| formula | space group | system | theory | remark | result | experiment |
|---|---|---|---|---|---|---|
| charge-compensated Y/Ce co-doped polar orthorhombic ZrO2 (Pca2_1) with Y on 6.25% and Ce on 3.12% of cation sites and vacancies on 1.56% of O sites | - | fully relaxed Zr29Y2CeO63 supercell, one special quasi-random structure | r²SCAN+rVV10 | - | a lattice parameter 5.285 Å; lattice constant b 5.089 Å; lattice constant c 5.122 Å | - |
| rutile TiO2 | - | (111) film strained 25% of the way to the lattice of IrO2, space group C2/m, the ideal rutile cell's axes a ≤ b | DFT-LDA | not checked against measurements | unit cell parameter a 4.540 Å; lattice parameter b 4.540 Å; lattice parameter c 2.929 Å; V/f.u. 30.17 Å3; max(abs(α − 90°), abs(β − 90°), abs(γ − 90°)) 0.4 ° | - |
| TiO2 in the rutile structure with Lu on 2 of the Ti sites and 1 O site left vacant in 12 formula units | - | stress-free Pm cell, most stable ordering found, in the frame of the ideal rutile cell with a ≤ b | GGA-PBEsol | not checked against measurements; the rutile cell can't hold a distortion that may lower it | unit cell parameter a 4.666 Å; lattice parameter b 4.666 Å; lattice parameter c 3.050 Å; V/f.u. 33.14 Å3; max(abs(α − 90°), abs(β − 90°), abs(γ − 90°)) 3.6 ° | - |
| β-brass (CuZn) | Pm-3m | - | GGA-PBEsol | - | unit-cell parameter a 2.9085 Å | a = 2.94 Å (β-brass, CsCl type, 298 K) |